Computed values

HSE06 hybrid DFT run on triclinic MgSb₂P₂O₁₀ in P1, no. 1 finished: calculated width of the largest electronic gap close to EF = 4.109 eV, calculated energy gap between occupied and unoccupied states = 4.109 eV
HSE06 hybrid DFT run on trigonal Ba₃ZrFe₂O₉ in P3̄m1, no. 164, sulfur on the oxygen site (next to 2 Fe), 3.7% S doping (remark: doubtful: the cell isn't fully relaxed) finished: calculated width of the largest electronic gap close to EF = 0.827 eV, calculated energy gap between occupied and unoccupied states = 0.827 eV, total spin magnetic moment of the cell = 24 Bohr magnetons, largest on-site spin moment = 3.820 Bohr magnetons
CAM-B3LYP run on perovskite SrSnO₃ in Pnma, no. 62 finished: calculated width of the largest electronic gap close to EF = 6.636 eV, calculated energy gap between occupied and unoccupied states = 6.636 eV; vs measured: optical gap 4.06 eV (perovskite)
HISS run on rhombohedral Li₂MnTeO₆ in R3, no. 146, vanadium on the tellurium site, site fraction 1/4 (remark: doubtful: the run may have ended in a false, metastable or unconverged electronic or spin state) finished: calculated width of the largest electronic gap close to EF = 2.381 eV, calculated energy gap between occupied and unoccupied states = 0.000 eV
HSE06 hybrid DFT run on triclinic CaGe₂O₅, titanium on the germanium site (site 2 of 3), site fraction 1/12 finished: calculated width of the largest electronic gap close to EF = 4.686 eV, calculated energy gap between occupied and unoccupied states = 4.686 eV
r²SCAN+D3(BJ) run on 2H-MoS₂ in P6₃/mmc, no. 194 finished: calculated width of the largest electronic gap close to EF = 1.009 eV, calculated energy gap between occupied and unoccupied states = 1.009 eV
HSE06 hybrid DFT run on tetragonal HgAl₂Te₄ in I4̄, no. 82 finished: calculated width of the largest electronic gap close to EF = 1.983 eV, calculated energy gap between occupied and unoccupied states = 1.983 eV
DD-r²SCANH run on orthorhombic ZnSiO₃ in Ibam, no. 72, tellurium on the zinc site, site fraction 1/8 finished: calculated width of the largest electronic gap close to EF = 4.973 eV, calculated energy gap between occupied and unoccupied states = 4.973 eV
HSE06 hybrid DFT run on cotunnite HfO₂, palladium on the hafnium site, site fraction 1/8 finished: calculated width of the largest electronic gap close to EF = 3.462 eV, calculated energy gap between occupied and unoccupied states = 3.462 eV; vs measured: undoped HfO2 (amorphous): band gap 5.7 eV (electron energy loss spectroscopy)
DFT (PBEsol) run on tetragonal LuSb₂O₄Cl in P4/mmm, no. 123, sulfur on the oxygen site, site fraction 1/16 (remark: doubtful: the cells may differ in a second way, such as a distortion that only some of them made, so their differences needn't come from the stated change) finished: calculated width of the largest electronic gap close to EF = 1.938 eV, calculated energy gap between occupied and unoccupied states = 1.938 eV
r²SCANh run on cubic Mg₂HfO₄ in Fd3̄m, no. 227, neutral magnesium vacancy defect, periodic cell with 28 atoms finished: calculated width of the largest electronic gap close to EF = 4.339 eV, calculated energy gap between occupied and unoccupied states = 0.722 eV, total spin magnetic moment of the cell = 2 Bohr magnetons, largest on-site spin moment = 0.402 Bohr magnetons
HSE06 hybrid DFT run on KIO3 in R3, Cl substituting for O (site 2 of 4), 1 in 24 (remark: doubtful: the k-mesh, or the interpolation on it, may be too coarse) finished: calculated width of the largest electronic gap close to EF = 2.120 eV; vs measured: undoped KIO3 (P1): optical gap 4.02 eV (single crystal, 298 K, optical absorption edge)
DFT-LDA run on rhombohedral Li₂PdTeO₆ in R3, no. 146 finished: calculated width of the largest electronic gap close to EF = 1.883 eV, calculated energy gap between occupied and unoccupied states = 1.883 eV
r2SCAN meta-GGA run on orthorhombic ordered Cd₀.₆Zn₀.₄Se₀.₈Te₀.₂ in Imm2, no. 44 finished: calculated width of the largest electronic gap close to EF = 0.838 eV, calculated energy gap between occupied and unoccupied states = 0.838 eV
DFT-LDA run on rhombohedral CsSrF₃ in R3̄c, no. 167, potassium on the cesium site, site fraction 1/6 finished: calculated width of the largest electronic gap close to EF = 6.367 eV, calculated energy gap between occupied and unoccupied states = 6.367 eV
RS-DDH run on orthorhombic FrHO in Cmc2₁, no. 36 finished: calculated width of the largest electronic gap close to EF = 5.782 eV, calculated energy gap between occupied and unoccupied states = 5.782 eV